Pt2Ag3, film with its surfaces parallel to the (110) planes, thickness ≈ 9 Å, indexed as {210} in the underlying cubic cell, Au substituted for the outermost Ag by HSE => workfunction 4.96 eV